According to DFT (r2SCAN), an indium-on-tin substitution (site 2 of 2) in PbSn$_2$C$_3$ [P3m1] (1/8 substitution) (remark: doubtful) has a net spin magnetization integrated over the cell of 0.222 μ_B and a maximum site-projected spin moment of 0.020 μ_B.
According to PBE+D2, an iron-on-gallium substitution (site 2 of 2) in ε-gallium(II) selenide (1/16 substitution) (remark: doubtful: the moment doesn't fit the electron count, so bands are partly filled on this k-mesh) has a net spin magnetization integrated over the cell of 3.569 μ_B and a maximum site-projected spin moment of 3.054 μ_B.
At the DFT (r2SCAN) level, a sulfur-on-nitrogen substitution in LiH$_2$N [C2] (1/8 substitution) shows a net spin magnetization integrated over the cell of 1 μ_B and a maximum site-projected spin moment of 0.271 μ_B.
At the DFT (r2SCAN) level, the Sn_{P} defect in MoO5P [P4/n] (1 of 4 replaced) shows a net spin magnetization integrated over the cell of 3 μ_B and a maximum site-projected spin moment of 0.646 μ_B.
According to DFT-PBEsol, a phosphorus-on-sulfur substitution in a sheet of HfSSe (with 8.33% phosphorus) has a net spin magnetization integrated over the cell of 1 μ_B and a maximum site-projected spin moment of 0.062 μ_B.
According to DFT-PBE, a neutral vacancy on the sulfur sublattice (site 6 of 6) in WMoS$_3$Te [P3m1] (simulation box of 48 atoms) has a net spin magnetization integrated over the cell of 0.000 μ_B and a maximum site-projected spin moment of 0.000 μ_B.
At the hybrid DFT (HSE06) level, neutral arsenic on the gallium site in InGaAs$_2$ [P3m1] (simulation box of 36 atoms) (remark: doubtful) shows a net spin magnetization integrated over the cell of 0.021 μ_B.
At the PBE+U level, a neutral vacancy on the manganese sublattice in LiMnNbO$_4$ [P4$_3$22] (simulation box of 28 atoms) shows a net spin magnetization integrated over the cell of 13 μ_B and a maximum site-projected spin moment of 4.613 μ_B.